According to r2SCAN+rVV10, initially clean amorphous Al₂O₃ after adsorption of 2.7 HCl/nm² (1.11 nm² slab cell) (remark: a rebuilt layer, which a real surface needn't reach; from a provisional projection; one patch of a glass that a learned potential made) has a mean Cl-Al ICOHP for added Cl bonded to 1 Al of -7.15 eV and an ICOBI-derived mean bond order of Cl–Al bonds formed by added Cl having 1 Al in the first coordination shell of 0.83.
At the r2SCAN + SOC + Boltzmann transport with a constant mean free path level, Heusler LuPd2In (Fm-3m) (r2SCAN structure) (remark: the same calculation in r2SCAN missed its lab check; the mean Hall coefficient's sign depends on the scattering that is assumed) shows a normal Hall coefficient at 295 K (low field, negative for n-type conduction) of 0.857 ×10⁻¹⁰ m³/C.
At the transition-state theory on optB88-vdW//r2SCAN+rVV10 level, the reaction [C4H11O3P]* + Ru(tmm)(CO)3 → [C4H11O3P]Ru(tmm)(CO)2* + CO (Ru(tmm)(CO)3 = tricarbonyl(trimethylenemethane)ruthenium) at a full inhibitor layer of butylphosphonic acid (bound by BuPO3H2 → PC4H10O3* + ½ H2; 5.4 per nm²), less one molecule per cell, on W (110), bare (1.48 nm² slab cell, gas phase at 10 Pa) (remark: not checked against measurements; a structure isn't fully relaxed; from a constrained structure, not a true saddle; the final products' energy is unknown; the reference layer relaxed to a lower form; with estimated vibrations) shows a log10 of the net rate per site in s⁻¹ at 150 °C, ignoring competing reactions of -41.9, a log10 of the net rate per site in s⁻¹ at 250 °C, ignoring competing reactions of -34.5 and a log10 of the net rate per site in s⁻¹ at 350 °C, ignoring competing reactions of -29.5.
According to r²SCAN, an O atom (bonded to 3 In and 1 Zn; 3.31 Å from the defect) at an O vacancy (charge 0; the missing O was bonded to 1 In and 3 Zn; nearest metals Zn at 1.4 Å, Zn at 1.8 Å, Zn at 1.9 Å, In at 2.3 Å and Zn at 3.0 Å) in amorphous In-Zn-O with In:Zn = 1:1 (remark: not checked against measurements; a learned potential made the glass; with the core hole its sign may differ) has an O 1s BE shift (initial state only) vs. mean O BE of the defect-free film of 0.18 eV and an O 1s binding energy shift in the initial-state approximation, relative to the same atom without the defect of 0.01 eV.
At the r2SCAN+rVV10 level, HfO₂:Zr (space group P42/nmc, 75 at.% Zr on a cation basis, dopants successively filling neighboring cation planes ⊥ the polar phase's a axis) (fully relaxed Zr₂₄Hf₈O₆₄ supercell) (remark: this method missed its lab check; functionals disagree widely) shows an orientationally averaged static dielectric constant, clamped cell of 56.3, a smallest principal component of the clamped static dielectric tensor of 17.8, an intermediate principal component of the static permittivity tensor (clamped) of 74.6 and an ε_max^S (static, largest principal value) of 76.3.
At the r²SCAN level, a Ga atom (bonded to 4 O; 3.42 Å from the defect) at an O vacancy holding two H (charge +2; as one H on metal and a hydroxyl; the missing O was bonded to 2 Ga and 2 Zn; nearest metals Ga at 1.8 Å, Ga at 1.9 Å, Zn at 2.6 Å, Zn at 3.4 Å and Zn at 3.6 Å) in amorphous InGaZnO4 of low density (5.24 g/cm³) (remark: such values missed their lab check; a learned potential made the glass; includes a lasting rearrangement of the glass) shows a ⁷¹Ga NMR quadrupolar coupling parameter C_Q of -11.3 MHz and an asymmetry parameter η of the electric field gradient tensor of 0.54.
At the B2GP-PLYP-D3(BJ)//ωB97X-D3(BJ) level, the gas-phase dissociative ionization e⁻ + mmp → CH3OCH2C(CH3)2⁺ + O + 2 e⁻ (parent molecule: 1-methoxy-2-methyl-2-propoxyl radical) (remark: not checked against measurements) shows a thermochemical threshold at 0 K of 10.43 eV.
At the r²SCAN level, the recoil ejection of SiF3 from the surface of H-terminated Si₀.₅Ge₀.₅(100)-(2×1) (one H per dimer atom) after addition of 3.3 HF per nm² (whole SiF₃ group kicked along the outward surface normal, 1 Si–Ge bond to the surface, group's Si atom 1.40 Å below the topmost atom, 1.22 nm² cell, 0 K) (remark: not checked against measurements) shows a rigid separation energy of neutral SiF₃ from the surface (no atoms relaxed) of 3.01 eV.
According to B3LYP-D4/C-PCM with 12 explicit outer waters, [TeCl₄(H₂O)₂] (solvent: water) (singlet octahedral complex) has a mean length of the Te–Cl bonds of 2.527 Å, an average tellurium–water bond length of 2.437 Å, a count of donated hydrogen bonds to outer-sphere water of 4 and a number of HOH···solute hydrogen bonds from the outer waters of 5.
At the harmonic transition-state theory on RPBE//rev-vdW-DF2 level, the reaction CF2C(O)CHC(CF2)O* → CF2C(O)CHC(CF)O* + F* on Cu(111) shows a log10 of the forward rate coefficient in s⁻¹ at 200 °C of 2.6, a log10 of the forward rate coefficient in s⁻¹ at 300 °C of 4.5, a log10 of the forward rate coefficient in s⁻¹ at 400 °C of 5.9 and a log10(k_rev/s⁻¹) at 300 °C, per site at unit coverages of 6.1.
According to PBE0-D3(BJ)//ωB97X-D3(BJ), the gas-phase ion-pair dissociation e⁻ + TaO₂I → TaO₂⁺ + I⁻ + e⁻ (remark: not checked against measurements) has a thermochemical threshold at 0 K of 8.92 eV.
According to PBE0-D3(BJ), the gas-phase reaction RhCp(cod) → Rh(cod) + Cp (cod: 1,5-cyclooctadiene) has a shortest Rh-C bond length to the leaving ligand in the reactant of 2.209 Å, a maximum Rh-C distance to the leaving ligand in the reactant of 2.283 Å, a total bond order to the leaving ligand (Wiberg-Mayer analysis) of 1.06, an atoms-in-molecules (AIM) charge on the leaving ligand in the reactant of -0.27 e and a ΔE_elec for dissociation into unrelaxed fragments of 424 kJ/mol.
At the DD-r2SCAN level, As at the O position in wurtzite ZnO (most favourable atomic arrangement for each defect charge) (remark: not checked against measurements) shows a lowest eigenvalue of the elastic dipole tensor in charge state 0 (positive for lattice expansion) of 13.2 eV, an intermediate principal elastic dipole component, charge 0 (sign convention: positive = expansive) of 16.8 eV and an elastic dipole tensor, max. principal value (q = 0, > 0 for expansion) of 17.6 eV.
According to GGA-PBEsol, an adsorbed Cu5 cluster on the basal plane of monolayer 1T-SnS₂ (lowest-energy structure found, unreacted with the surface) (remark: the same calculation in r2SCAN+rVV10 missed its lab check; a much lower form may have been missed; rests on an intact structure that is metastable against reacting with the surface) has a fragmentation energy into adsorbed clusters of 3 and 2 atoms of 0.53 eV.
At the RPBE//rev-vdW-DF2 level, an adlayer of atomic Ti on Si-terminated C49-TiSi2(021) (axes a < c < b) (1.36 nm² cell) (remark: not checked against measurements; lies above a mixture of thinner and denser layers in rev-vdW-DF2; may include the slab's own magnetism; the program warned about an electronic state) shows an average formation energy per adsorbed species at 11.1 per square nanometre, referred to solid titanium of -0.10 eV and an average formation energy per adsorbed species at 12.5 per square nanometre, referred to solid titanium of -0.05 eV.
According to rev-vdW-DF2, the reaction CH3NC(CH3)O* → CH3C(O)NCH2* + H* on Ru(0001) has a breaking C-H bond distance at the TS of 1.51 Å, an imaginary frequency of the transition state (magnitude, rigid slab) of 924 cm-1, a net atomic Bader charges summed over the adsorbate in the transition state of -0.55 e and a zero-point vibrational energy correction to the forward reaction barrier of -0.15 eV.